{"compound": "rhombohedral InGaO₃", "space_group": "R32, no. 155", "system": "(11-20) plane strained biaxially by -1.5%", "method": "HSE06@PBE", "computed direct band gap [eV]": 3.138, "measured": "unstrained InGaO3 (β-Ga2O3 type, C2/m): band gap = 3.3 eV (approximate)"}
{"compound": "orthorhombic BaBi₂", "space_group": "Cmcm, no. 63", "method": "GGA-PBEsol", "electronic DOS in a window of about ±0.2 eV centered on the Fermi energy [states/eV per atom]": 0.400}